Calculations on a neutral missing Br atom in TlCdSbBr$_6$ [P312] (27-atom supercell, referenced to the pure elements) with DFT (PBEsol) yield a formation enthalpy of 2.38 eV. Calculations on CsClF$_6$ [R$\bar{3}$m] with HSEsol yield a calculated band gap of 4.30 eV. Calculations on a neutral Li vacancy in layered LiMoO2 [R-3m] (28-atom cell, from the pure elements) with hybrid DFT (HSE06) (remark: doubtful: it includes the strain energy of another functional's geometry) yield a formation enthalpy of 1.29 eV. Calculations on a nanosheet of In$_3$SeF$_7$ with hybrid DFT (HSE06) (remark: doubtful) yield an ionization potential (IP) of 8.32 eV.